Simulation summary

crystal  space group  system  theory  remark  result
monoclinic Cs2BiSbO4  C2, No. 5  -  rSCAN  -  calculated widest DOS gap near the Fermi level EF 2.562 eV; calculated energy gap between occupied and unoccupied states 2.562 eV
rhombohedral GaAlO3  R32, No. 155  N substitutional on O (N_O) (site 2 of 2), 16.7% N-doped  mBJ  -  net μ_spin per cell 1 Bohr magnetons; maximum local spin moment 0.594 Bohr magnetons
tetragonal CeAuSb2(100) surface  P4/nmm, No. 129  8.8 Å thick  PBEsol  doubtful  density of states N(E) averaged over approximately EF ± 0.2 eV 1.518 states/eV per atom; spin polarization around the Fermi energy 51.12 %
tetragonal RbNaClI(110) surface  P4mm, No. 99  9.7 Å thick  HSE06@PBE  -  electron affinity 1.65 eV